{"compound": "1T-HfTe2", "space_group": "P-3m1", "system": "at 0.5 GPa", "method": "HSE06+D3(BJ)", "average volume per atom [Å³/atom]": 27.7}